First-principles data

Be2F3I in Cm, +0.5% uniaxial strain along [010] by HSE06+D3 -> longest Be–X distance (X = first-shell neighbor) 1.569 angstrom, average lateral strain -0.115 %
As2 Be1 in #15, at 12 GPa by DFT-HSE06 -> longest Be–X distance (X = first-shell neighbor) 2.161 angstrom, relative volume change -11.26 %